DFT results

DFT-PBEsol gives EuCa2SnPb3 in C2/c a mean atomic volume of 31.4 Å³/atom.
SevenNet-l3i5 (machine-learned potential) gives Ge substituting for P in CsVP2S7 in C2 (1 in 6) a substitution energy of -0.06 eV.
DFT-PBEsol gives the point defect In_Al^× (site 2 of 4) in InAl3P4 in P-4m2 (32-atom cell, from the pure elements) a ΔE_f of 0.83 eV.
r2SCAN+D3(BJ) gives a neutral Cu vacancy in KMgCuS2 in P2/c (40-atom cell, from the pure elements) (remark: doubtful: it includes the strain energy of another functional's geometry) a ΔE_f of 1.45 eV.
HSE12 predicts that the point defect v_Al^× (site 1 of 3) in Ti4TaAl5 in P2/m (30-atom cell) has a D(E) averaged from about 0.4 eV below to about 0.4 eV above E_F of 0.482 states/eV per atom.
mBEEF predicts that a (11-20)-oriented surface of GeSi8C in R3m (7.4 Å film) (remark: doubtful: it includes the strain energy of another functional's geometry) has a specific surface energy of 1.24 J/m2.
MACE-MPA-0 (machine-learned potential) predicts that Fe5Co4 in I4/mmm has a bulk modulus B_0 of 212 GPa.
DFT-PBEsol predicts that a (100)-cut slab of KNa2VSe4 (about 11 Å thick (on the ordered crystal's own axes), with S for the outermost Se) has an EA of 4.47 eV.
DFT-r2SCAN predicts that the point defect H_i^× in Co7Pd in P-6m2 (24-atom cell, Co-rich) has a ΔE_f of 0.20 eV.
PET-OMat-S (machine-learned potential) predicts that Mg3PdAu in Cmcm has a mean atomic volume of 17.9 Å³/atom.
DFT-PBEsol predicts that a neutral Kr interstitial in Zr4GeSi in P4/mcc (24-atom cell, from the pure elements) has a ΔE_f of 8.57 eV.
r2SCAN+rVV10 gives the point defect Pt_Ir in SrCa2LaIr in P2/m (1 in 6) (remark: doubtful: it includes the strain energy of another functional's geometry) a substitution energy of -1.10 eV.